At the HISS level, H_i in a-In-Ga-Zn-O (In:Ga:Zn = 2:1:1) (171-atom supercell, sample 5, E_F at the CBM, referenced to ½H2) (remark: a learned potential made the glass; not checked against measurements) shows a formation energy at the most stable site in charge state +1 of -1.15 eV and a formation energy at the most stable site in charge state -1 (hydride only at charge -1) of 0.69 eV. According to DFT-r2SCAN, Cl solute at the fcc Rh Σ3 (112)[1-10] STGB (occupying Rh lattice sites, 5.65 solutes per nm²) has a smallest distance between an chlorine atom and any rhodium atom of 2.39 Å, a d_min(Cl-Cl) of 2.69 Å, a Bader charge q_B of the Cl impurity of -0.40 e and an increase in normal expansion over the pure, solute-free grain boundary of 0.18 Å. According to transition-state theory on PBE0-D3(BJ), the gas-phase reaction AsH2(tBu) + HF → AsH(tBu)F + H2 (remark: not checked against measurements; the barrier from the reactants' complex may be much higher) has a log10 of the pseudo-first-order rate constant in s⁻¹ at 100 Pa of co-reactant and 200 °C of -18.5, a log10 of the pseudo-first-order rate constant in s⁻¹ at 100 Pa of co-reactant and 300 °C of -14.7 and a log10 of the pseudo-first-order rate constant in s⁻¹ at 100 Pa of co-reactant and 400 °C of -12.1. At the HSE06 ΔSCF on r2SCAN geometries level, an In atom (with a share of the trapped electrons; neighbours O at 2.13, 2.17, 2.24 and 2.41 Å; nearest metal Zn at 2.53 Å; 2.88 Å from the defect) at interstitial H (charge -1; as a hydroxyl; nearest metals Zn at 2.6 Å, In at 2.7 Å, In at 2.7 Å, Zn at 2.9 Å and In at 2.9 Å) in amorphous In-Ga-Zn-O (In:Ga:Zn = 2:1:2) (remark: not checked against measurements; a learned potential made the glass; it may ionize in a larger cell; metals trap two of the electrons, and in HSE06 such forms are almost never as stable as charge +1; without the cell's charged background, about 0.2 eV higher per unit of positive charge) shows an In 3d chemical shift in binding energy, referenced to the average of all In sites in the defect-free film of -0.88 eV.